First-principles data

With DFT-r2SCAN, we obtain for tetragonal LuAcIr in I4/mmm, tetragonal a ρ of 12.32 g/cm3, a signed distance to the hull of all other phases (positive above) of 111 meV/atom, an atomization energy per atom of 5.64 eV per atom and an electronic density of states at the Fermi level N(E_F) of 1.04 per eV per atom.
With r²SCAN+rVV10, we obtain for rhombohedral LuAgTe2 in R3m, rhombohedral a ρ of 7.28 g/cm3, a signed distance to the hull of all other phases (positive above) of 22 meV/atom and an atomization energy per atom of 4.15 eV per atom. Experimentally, LuAgTe2 (trigonal, CuScS2 type, P3m1) has a density of 8.06 g/cm³ (X-ray).
With DFT-r2SCAN, we obtain for LaThN2 in P4/mmm a ρ of 9.30 g/cm3, an atomization energy per atom of 6.50 eV per atom and an electronic density of states at the Fermi level N(E_F) of 0.285 per eV per atom.
Calculations on cubic Li2RhPb in F-43m, cubic with r²SCAN+rVV10 yield a ρ of 8.44 g/cm3, a signed distance to the hull of all other phases (positive above) of 2 meV/atom, an atomization energy per atom of 3.36 eV per atom and an electronic density of states at the Fermi level N(E_F) of 0.45 per eV per atom.
With DFT-r2SCAN, we obtain for monoclinic VNiPt6 in Pm, monoclinic a ρ of 18.20 g/cm3, a signed distance to the hull of all other phases (positive above) of 63 meV/atom, an atomization energy per atom of 5.69 eV per atom and an electronic density of states at the Fermi level N(E_F) of 0.81 per eV per atom.
With r²SCAN+D4, we obtain for Mo3O2S6 in P321 a ρ of 4.26 g/cm3 and a signed distance to the hull of all other phases (positive above) of 259 meV/atom.
With DFT-PBE, we obtain for cubic ThIr in Pm-3m, cubic a ρ of 15.40 g/cm3, a signed distance to the hull of all other phases (positive above) of 293 meV/atom, an atomization energy per atom of 7.52 eV per atom and an electronic density of states at the Fermi level N(E_F) of 0.80 per eV per atom.
Calculations on rorisite (CaClF) with r²SCAN+rVV10 yield a ρ of 3.11 g/cm3, a signed distance to the hull of all other phases (positive above) of -44 meV/atom and an atomization energy per atom of 5.07 eV per atom.
Calculations on HfO(SO4) in C2/c with DFT-r2SCAN yield a ρ of 5.10 g/cm3, a signed distance to the hull of all other phases (positive above) of 49 meV/atom and an atomization energy per atom of 5.74 eV per atom.
Calculations on orthorhombic CrRhSb in Pnma, orthorhombic with DFT-r2SCAN yield a ρ of 8.65 g/cm3, an atomization energy per atom of 4.07 eV per atom and an electronic density of states at the Fermi level N(E_F) of 0.303 per eV per atom.
Calculations on monoclinic LiNiF4 in C2/m, monoclinic with r²SCAN+U yield a ρ of 3.89 g/cm3 and a signed distance to the hull of all other phases (positive above) of 8 meV/atom.
With DFT-r2SCAN, we obtain for Sm2Hf2O7 pyrochlore a ρ of 8.63 g/cm3 and a signed distance to the hull of all other phases (positive above) of -37 meV/atom.
Calculations on orthorhombic RhInSn in Fmmm, orthorhombic with DFT-r2SCAN yield a ρ of 9.42 g/cm3, a signed distance to the hull of all other phases (positive above) of 33 meV/atom, an atomization energy per atom of 4.09 eV per atom and an electronic density of states at the Fermi level N(E_F) of 0.38 per eV per atom.
Calculations on tetragonal Ir3GaB2 in I-4m2, tetragonal with DFT-r2SCAN yield a ρ of 15.58 g/cm3, a signed distance to the hull of all other phases (positive above) of 87 meV/atom, an atomization energy per atom of 6.31 eV per atom and an electronic density of states at the Fermi level N(E_F) of 0.26 per eV per atom.
With r²SCAN+rVV10, we obtain for double perovskite NaBa2IO6 a ρ of 6.04 g/cm3, a signed distance to the hull of all other phases (positive above) of -87 meV/atom and an atomization energy per atom of 4.50 eV per atom.
With DFT-r2SCAN, we obtain for orthorhombic CaMg2F6 in Pbcn, orthorhombic a ρ of 3.19 g/cm3, a signed distance to the hull of all other phases (positive above) of 23 meV/atom and an atomization energy per atom of 5.14 eV per atom.
Calculations on trigonal LuCu2InO4 in P-3m1, trigonal with DFT-r2SCAN yield a ρ of 7.09 g/cm3, a signed distance to the hull of all other phases (positive above) of 31 meV/atom and an atomization energy per atom of 5.18 eV per atom.
Calculations on NaCl-type LaN with DFT-PBE yield a ρ of 6.78 g/cm3, a signed distance to the hull of all other phases (positive above) of 12 meV/atom, an atomization energy per atom of 6.03 eV per atom and an electronic density of states at the Fermi level N(E_F) of 0.04 per eV per atom. Experiment gives it a density of 6.73 g/cm³ (cubic, 298 K) and a cohesive energy of 289 kcal/mol (six-coordinate structure).
Calculations on monoclinic Mg15Os6Sb2H36 in Pm, monoclinic with DFT-r2SCAN yield a ρ of 5.07 g/cm3, a signed distance to the hull of all other phases (positive above) of 1 meV/atom and an atomization energy per atom of 3.18 eV per atom.
With r²SCAN+rVV10, we obtain for orthorhombic Rb2BiCl4F in Cmcm, orthorhombic a ρ of 3.61 g/cm3, a signed distance to the hull of all other phases (positive above) of 41 meV/atom and an atomization energy per atom of 3.31 eV per atom.
Calculations on monoclinic Rb2U2O7 in P21/c, monoclinic with DFT-r2SCAN yield a ρ of 6.41 g/cm3, a signed distance to the hull of all other phases (positive above) of 12 meV/atom and an atomization energy per atom of 5.99 eV per atom.
With DFT-r2SCAN, we obtain for Na2ZnS2 in Ibam a ρ of 2.79 g/cm3, a signed distance to the hull of all other phases (positive above) of 10 meV/atom and an atomization energy per atom of 3.08 eV per atom.
Calculations on monoclinic Na4Mg3Sb2O10 in C2, monoclinic with DFT-r2SCAN yield a ρ of 4.25 g/cm3 and an atomization energy per atom of 4.45 eV per atom.
With DFT-r2SCAN, we obtain for rhombohedral Zr2CuSbP2 in R3m, rhombohedral a ρ of 6.01 g/cm3, a signed distance to the hull of all other phases (positive above) of 112 meV/atom, an atomization energy per atom of 5.02 eV per atom and an electronic density of states at the Fermi level N(E_F) of 0.38 per eV per atom.
With DFT-r2SCAN, we obtain for rhombohedral SrGeF6 in R-3m, rhombohedral a ρ of 4.59 g/cm3, a signed distance to the hull of all other phases (positive above) of -158 meV/atom and an atomization energy per atom of 4.70 eV per atom.
Calculations on LiTiON in Pmmn with r²SCAN+rVV10 yield a ρ of 3.91 g/cm3, a signed distance to the hull of all other phases (positive above) of 7 meV/atom and an atomization energy per atom of 5.83 eV per atom.
With DFT-r2SCAN, we obtain for monoclinic Cu5Hg2Ga5Cl24 in P2, monoclinic (non-spin-polarized) a ρ of 3.41 g/cm3 and an atomization energy per atom of 2.82 eV per atom.
Calculations on trigonal PdHg2 in P-3m1, trigonal with DFT-r2SCAN yield a ρ of 14.26 g/cm3, a signed distance to the hull of all other phases (positive above) of 155 meV/atom, an atomization energy per atom of 1.70 eV per atom and an electronic density of states at the Fermi level N(E_F) of 0.28 per eV per atom.
With r²SCAN+rVV10, we obtain for triclinic Li11Ta3O12F2 in P1, triclinic a ρ of 5.59 g/cm3, a signed distance to the hull of all other phases (positive above) of 20 meV/atom and an atomization energy per atom of 5.61 eV per atom.
Calculations on monoclinic Cu3PO4 in C2/c, monoclinic with DFT-r2SCAN yield a ρ of 5.17 g/cm3, a signed distance to the hull of all other phases (positive above) of 93 meV/atom and an atomization energy per atom of 4.56 eV per atom.
With DFT-r2SCAN, we obtain for Gd5Ni2 in C2/c a ρ of 8.17 g/cm3, a signed distance to the hull of all other phases (positive above) of 1 meV/atom, an atomization energy per atom of 4.38 eV per atom and an electronic density of states at the Fermi level N(E_F) of 0.91 per eV per atom.
With DFT-r2SCAN, we obtain for SrMgNi4 in F-43m a ρ of 6.46 g/cm3, a signed distance to the hull of all other phases (positive above) of 119 meV/atom, an atomization energy per atom of 3.67 eV per atom and an electronic density of states at the Fermi level N(E_F) of 0.70 per eV per atom.